DFT results

Formula  Space group  Theory  Remark  CdS–MgS mixing energy (F-43m endmembers as reference) [meV atom⁻¹]
Cd1 Mg1 S2  P-4m2  LDA  doubtful: it includes the strain energy of another functional's geometry  -1.226
Cd3 Mg1 S4  P-43m  TM  -  -0.951